Ru substituting for Ni at the Σ3 (112)[1-10] symmetric tilt grain boundary in CsCl-type NiAl, one solute atom per 0.80 nm² | DFT-PBEsol (remark: not checked against measurements) | segregation energy from a substitutional site in bulk NiAl (negative if bound) (most stable site) -0.13 eV
NiAl(110)/O-terminated α-quartz SiO₂(0001) coincidence interface with Mn substituted on Ni sites, substituting for Ni 1.3 Å from the interface plane, one solute atom per 1.74 nm², matched at 15:8 surface cells, rotated by 30°, SiO2 strained by 2.9% and 0.8% | DFT (r2SCAN) (remark: not checked against measurements; an idealized interface, with no sites tried inside the SiO2; the partner has distorted) | segregation energy from a substitutional site in bulk NiAl (negative if bound) -1.26 eV
Si substituting for Ni at the coincidence interface of NiAl(110) with bcc Ta(110), one solute atom per 0.70 nm², matched at 2:3 surface cells, rotated by 0°, Ta strained by 0.1% and 0.1% | RPBE (remark: not checked against measurements; an idealized interface, with no sites tried inside the Ta; a lower, rearranged form isn't counted; the solute relaxes over 1 Å off that site) | segregation energy from a substitutional site in bulk NiAl (negative if bound) (most stable site) -1.19 eV
Cl in place of an interfacial Al atom in the NiAl(110)/Ru(0001) coincidence cell, 1 solute per 0.93 nm², 8:15 surface unit cell match, twist angle 30°, Ru strain -0.2% and -2.2% | DFT (r2SCAN) (remark: not checked against measurements; an idealized interface, with no sites tried inside the Ru) | segregation energy from a substitutional site in bulk NiAl (negative if bound) (most stable site) -0.82 eV
S substituting for Ni at the coincidence interface of NiAl(110) with two sheets of graphene, one solute atom per 1.04 nm², matched at 9:20 surface cells, rotated by 30°, graphene strained by 0.8% and -1.2% | rev-vdW-DF2 (remark: not checked against measurements; an idealized interface, with no sites tried inside the graphene; the solute relaxes over 1 Å off that site) | segregation energy from a substitutional site in bulk NiAl (negative if bound) (most stable site) -2.68 eV
S-for-Al substitution at the CSL interface of NiAl(110) and WC-type TaN(0001) (Ta-terminated), one solute atom per 1.51 nm², matched at 13:20 surface cells, rotated by 16.1°, TaN strained by 1.5% and -0.6% | DFT (r2SCAN) (remark: not checked against measurements; an idealized interface, with no sites tried inside the TaN) | segregation energy from a substitutional site in bulk NiAl (negative if bound) (most stable site) -2.09 eV
Cl substituting for Al at the metastable form of the coincidence interface of NiAl(110) with N-terminated wurtzite AlN(000-1), one solute atom per 0.93 nm², matched at 8:11 surface cells, rotated by 12.4°, AlN strained by 3.7% and -2.7% | DFT-PBEsol (remark: not checked against measurements; an idealized interface, with no sites tried inside the AlN; the clean interface may be only metastable; the solute relaxes over 1 Å off that site) | segregation energy from a substitutional site in bulk NiAl (negative if bound) (most stable site) -2.34 eV